Calculated properties

When CuHoO3 [Pbcm, No. 57] is calculated with r2SCAN+U, the V/N is 12 Å³ per atom.